Computed values

## Sc₃Au₂Ga₄ (space group C2/m), (001)-oriented surface, 14.6 Å film
SG4 results
workfunction: 3.98 eV

## Nb₂W₄Mo₃ (space group P3̄m1), (101̄0)-oriented surface, 7.8 Å film
LDA results
workfunction: 4.44 eV

## NbIrCuAl (space group F4̄3m), (110)-oriented surface, 4.3 Å film
LDA results
workfunction: 4.43 eV

## Sc₆Zr₂Ag (space group P6̄2m), (101̄0)-oriented surface, 7.3 Å film
BEEF-vdW results
workfunction: 3.80 eV

## Mn₅Al (space group Cmmm), (100)-oriented surface, 3.9 Å film
HSEsol results
remark: doubtful
workfunction: 4.44 eV

## TaV₂Co₅ (space group I4/mmm), (100)-oriented surface, 3.6 Å film
HSE06 results
workfunction: 4.30 eV

## Sn₄SbP₂ (space group R3̄m), (101̄1)-oriented surface, 10.5 Å film
r²SCAN results
workfunction: 4.59 eV

## Mg₂Rh₃Ge₂ (space group R3̄m), (101̄1)-oriented surface, 10.9 Å film
HSE06 results
workfunction: 4.12 eV

## Nb₂Au (space group P4/nmm), (100)-oriented surface, 5.0 Å film
PBEsol results
workfunction: 3.95 eV

## Ca₃Cu₄Si₂ (space group C2/m), (010)-oriented surface, 4.0 Å film
PBEsol results
workfunction: 3.14 eV

## PtAu (space group P6₃/mmc), (101̄0)-oriented surface, 9.7 Å film
PBEsol results
workfunction: 5.56 eV

## CaFeSn₃ (space group I4mm), (100)-oriented surface, 9.4 Å film
PBEsol results
remark: doubtful: the cells may differ in a second way, such as a distortion that only some of them made, so their differences needn't come from the stated change
workfunction: 4.03 eV

## Sc4WRu5 (space group P4/mmm), (110) surface, 6.6 Å film
r²SCAN results
workfunction: 4.30 eV

## CoNiCu₄ (space group Cm), (010)-oriented surface, 7.4 Å film
HSE06 results
remark: doubtful
workfunction: 4.25 eV

## B19′ NiTi, (100)-oriented surface, 5.6 Å film
HSE06 results
workfunction: 3.00 eV

## HfCu₂ (space group P6/mmm), (112̄0)-oriented surface, 12.7 Å film
optB88-vdW results
workfunction: 4.61 eV